1. tetragonal MgTaCo2 [P4/mmm, #123], +1.6% (001) biaxial strain: PBEsol+DMFT largest screened d-shell local moment in the paramagnetic phase 0.343 Bohr magnetons, highest instantaneous on-site magnetic moment of the d electrons 1.440 Bohr magnetons, quasiparticle mass enhancement factor m*/m_b 1.613
2. orthorhombic La2NiPdMn2Ge4 [C222, #21]: PBEsol+DMFT largest screened d-shell local moment in the paramagnetic phase 3.151 Bohr magnetons, highest instantaneous on-site magnetic moment of the d electrons 3.386 Bohr magnetons
3. TiSiC2 [P-4m2], -1% uniaxial strain along [110]: PBEsol+DMFT largest screened d-shell local moment in the paramagnetic phase 0.000 Bohr magnetons, highest instantaneous on-site magnetic moment of the d electrons 1.442 Bohr magnetons
4. La2NiAs2 [I4/mmm]: PBEsol+DMFT largest screened d-shell local moment in the paramagnetic phase 0.000 Bohr magnetons, highest instantaneous on-site magnetic moment of the d electrons 0.537 Bohr magnetons, quasiparticle mass enhancement factor m*/m_b 1.003
5. CsTiO6Br [P312], on the lattice of CsTiO6I: PBEsol+DMFT largest screened d-shell local moment in the paramagnetic phase 0.000 Bohr magnetons, highest instantaneous on-site magnetic moment of the d electrons 1.141 Bohr magnetons
6. B20 rhodium monosilicide: PBEsol+DMFT largest screened d-shell local moment in the paramagnetic phase 0.000 Bohr magnetons, highest instantaneous on-site magnetic moment of the d electrons 1.160 Bohr magnetons, quasiparticle mass enhancement factor m*/m_b 1.064
7. tetragonal ScHfV2P2 [I4mm, #107]: PBEsol+DMFT largest screened d-shell local moment in the paramagnetic phase 0.132 Bohr magnetons, highest instantaneous on-site magnetic moment of the d electrons 1.805 Bohr magnetons, quasiparticle mass enhancement factor m*/m_b 1.171
8. 1T-vanadium(IV) selenide, shear strain of +3% between the [1-100] and [11-20] directions: PBEsol+DMFT largest screened d-shell local moment in the paramagnetic phase 0.628 Bohr magnetons, highest instantaneous on-site magnetic moment of the d electrons 1.927 Bohr magnetons, quasiparticle mass enhancement factor m*/m_b 1.607
9. rhombohedral Ti2CrN [R-3m, #166], in the Zr2CrN lattice: PBEsol+DMFT largest screened d-shell local moment in the paramagnetic phase 4.793 Bohr magnetons, highest instantaneous on-site magnetic moment of the d electrons 4.819 Bohr magnetons
10. BaLaCuO4 [I4mm], +2% biaxial strain in the (001) plane: PBEsol+DMFT largest screened d-shell local moment in the paramagnetic phase 0.157 Bohr magnetons, highest instantaneous on-site magnetic moment of the d electrons 0.938 Bohr magnetons, quasiparticle mass enhancement factor m*/m_b 1.368
11. tetragonal Hf4RhZn [P4/mmm, #123], +2% (001) biaxial strain: PBEsol+DMFT largest screened d-shell local moment in the paramagnetic phase 0.045 Bohr magnetons, highest instantaneous on-site magnetic moment of the d electrons 1.220 Bohr magnetons, quasiparticle mass enhancement factor m*/m_b 1.016
12. tetragonal WPd2Ag [P4/mmm, #123], -0.75% (001) biaxial strain: PBEsol+DMFT largest screened d-shell local moment in the paramagnetic phase 0.000 Bohr magnetons, highest instantaneous on-site magnetic moment of the d electrons 0.758 Bohr magnetons, quasiparticle mass enhancement factor m*/m_b 1.018
13. cubic YNbAl4 [F-43m, #216]: PBEsol+DMFT largest screened d-shell local moment in the paramagnetic phase 0.103 Bohr magnetons, highest instantaneous on-site magnetic moment of the d electrons 1.759 Bohr magnetons
14. MgYRh4 [F-43m]: PBEsol+DMFT largest screened d-shell local moment in the paramagnetic phase 0.082 Bohr magnetons, highest instantaneous on-site magnetic moment of the d electrons 1.223 Bohr magnetons, quasiparticle mass enhancement factor m*/m_b 1.184
15. hexagonal MoRu3 [P63/mmc, #194]: PBEsol+DMFT largest screened d-shell local moment in the paramagnetic phase 0.112 Bohr magnetons, highest instantaneous on-site magnetic moment of the d electrons 1.775 Bohr magnetons, quasiparticle mass enhancement factor m*/m_b 1.169
16. hexagonal Sc6RhP2 [P-62m, #189]: PBEsol+DMFT largest screened d-shell local moment in the paramagnetic phase 0.034 Bohr magnetons, highest instantaneous on-site magnetic moment of the d electrons 1.203 Bohr magnetons, quasiparticle mass enhancement factor m*/m_b 1.005